Within RPA@r²SCAN, ordered InAs0.5Sb0.5 in P4/nmm (input structure in space group P4/nmm) is found to have a formation energy of -0.01 eV/atom.